{"compound": "GaSb(001) contacted by CoSi2", "method": "r2SCAN with HSE06 band edges", "remark": "this method failed a lab check: a barrier's change between two contacts on one III–V crystal; this method failed a lab check: a barrier's change between two nitrides or other such compounds on Si or Ge", "Schottky barrier height for electrons [eV]": 0.389, "Schottky barrier height for holes [eV]": 0.149}
{"compound": "Fm-3m Cu(100) on P-3m1 CaMg2Sb2(0001), fit 3", "method": "r2SCAN+rVV10 with HSE06 band edges", "remark": "this method failed a lab check: a barrier's change between two metals on one substrate", "Schottky barrier height for electrons [eV]": 0.575, "Schottky barrier height for holes [eV]": 0.599}